## Ni₂Sb₃O₇ (Cmc2₁, orthorhombic)
PBE+U results
lattice parameter a: 19.18 angstrom
unit-cell parameter b: 5.705 angstrom
c-axis length: 5.883 angstrom